ZrGe(110) [Pnma]/MgSiAs2(110) [I-42d] interface; r2SCAN+rVV10 with HSE06 band edges (remark: this method failed a lab check: a barrier's change between two metals on one substrate); Schottky barrier to the conduction band 0.952 eV; Schottky barrier to the valence band 0.804 eV
C(0001) [P6_3/mmc]/SrTiO3(100) [Pm-3m] interface; r2SCAN+rVV10 with HSE06 band edges (remark: this method failed a lab check: a barrier's change between two metals on one substrate); Schottky barrier to the conduction band 0.749 eV; Schottky barrier to the valence band 2.59 eV
Ir(001) deposited on HfO2(100) (polar orthorhombic hafnia type); r2SCAN+rVV10 with HSE06 band edges; Schottky barrier to the conduction band 2.62 eV
Fm-3m Pt(111) on P63/mmc GaS(0001); r2SCAN+rVV10 with HSE06 band edges (remark: this method failed a lab check: a barrier's change between two metals on one substrate); Schottky barrier to the conduction band 0.802 eV; Schottky barrier to the valence band 1.48 eV
TiN(100) [Fm-3m]/GaN(100) [F-43m] interface; r2SCAN+rVV10 with HSE06 band edges (remark: this method failed a lab check: a barrier's change between two metals on one substrate); Schottky barrier to the conduction band 1.22 eV; Schottky barrier to the valence band 1.78 eV [experimental value: TiN on GaN: Schottky barrier for electrons = 0.46 eV (single crystal, (0001) face, 273 K, n-type, sputtered contact film also contains alpha-Ti, current-voltage)]
Pm-3m ScAl3(110) on Pm-3m TlBr(110); r2SCAN+rVV10 with HSE06 band edges (remark: this method failed a lab check: a barrier's change between two metals on one substrate); Schottky barrier to the conduction band -0.197 eV; Schottky barrier to the valence band 2.05 eV
Nb2GaC(0001) [P6_3/mmc]/BaTiO3(11-20) [R3m] interface; r2SCAN+rVV10 with HSE06 band edges (remark: this method failed a lab check: a barrier's change between two metals on one substrate); Schottky barrier to the conduction band 0.233 eV; Schottky barrier to the valence band 3.43 eV
Cr(110) deposited on andalusite-structured Al2SiO5(101); r2SCAN+rVV10 with HSE06 band edges; Schottky barrier to the conduction band 2.52 eV
Os/GaSb(100); r2SCAN with HSE06 band edges (remark: this method failed a lab check: a barrier's change between two contacts on one III–V crystal; this method failed a lab check: a barrier's change between two nitrides or other such compounds on Si or Ge); Schottky barrier to the conduction band 0.390 eV; Schottky barrier to the valence band 0.147 eV
CoPt(101) [P4/mmm]/SiC2N4(111) [Pn-3m] interface; r2SCAN+rVV10 with HSE06 band edges (remark: this method failed a lab check: a barrier's change between two metals on one substrate); Schottky barrier to the conduction band 2.91 eV; Schottky barrier to the valence band 2.66 eV
monolayer MoTe2 contacted by Pt(111); r2SCAN+rVV10 with HSE06 band edges (remark: this method failed a lab check: a barrier's change between two contacts, against spectra); Schottky barrier to the conduction band 0.862 eV; Schottky barrier to the valence band 0.514 eV
V3Ge(100) [Pm-3n]/Si2CN4(100) [Aea2] interface; r2SCAN+rVV10 with HSE06 band edges (remark: this method failed a lab check: a barrier's change between two metals on one substrate); Schottky barrier to the conduction band 2.81 eV; Schottky barrier to the valence band 2.96 eV
Zr5Te4(100) [I4/m]/CdSe(110) [F-43m] interface; r2SCAN+rVV10 with HSE06 band edges (remark: this method failed a lab check: a barrier's change between two metals on one substrate); Schottky barrier to the conduction band -0.396 eV; Schottky barrier to the valence band 1.79 eV
Ag(110) [Fm-3m]/Ag3AsS3(11-20) [R3c] interface; r2SCAN+rVV10 with HSE06 band edges (remark: this method failed a lab check: a barrier's change between two metals on one substrate); Schottky barrier to the conduction band 1.26 eV; Schottky barrier to the valence band 0.515 eV
MnSi/Si(111); r2SCAN with HSE06 band edges; Schottky barrier to the conduction band 0.417 eV; Schottky barrier to the valence band 0.702 eV [experimental value: MnSi on Si: Schottky barrier for electrons = 0.76 eV ((111) face, n-type Si, polycrystalline metal, photoresponse)]
Fm-3m InTe(110) on P21/c TlAsS2(001); r2SCAN+rVV10 with HSE06 band edges (remark: this method failed a lab check: a barrier's change between two metals on one substrate); Schottky barrier to the conduction band 0.540 eV; Schottky barrier to the valence band 1.62 eV